Calculated properties

formula  method  remark  result
the gas-phase reaction SiH3(NHMe) → SiH4 + HN=CH2  CCSD(T)//PBE0-D3(BJ)  not checked against measurements  single-step enthalpy barrier at 298 K 342.0 kJ/mol
gas-phase reaction SiHCl3 + HF → SiHFCl2 + HCl  ωB97M(2)//PBE0-D3(BJ)  not checked against measurements; the barrier from the reactants' complex may be much higher  ΔH‡ (298 K), one step, relative to separated reactants 114.8 kJ/mol
the gas-phase reaction MgEt2 → MgHEt + C2H4  CCSD(T)//PBE0-D3(BJ)  not checked against measurements  single-step enthalpy barrier at 298 K 138.1 kJ/mol
gas-phase reaction SiH$_2$Cl$_2$ + CH$_3$CH(CH$_3$)OH → SiH$_2$ClOCH(CH$_3$)$_2$ + HCl  ωB97M-V//ωB97X-D3(BJ)  this method missed its lab check on activation energies  298 K activation enthalpy for the singlet channel measured from the separated-reactant asymptote 24.4 kJ/mol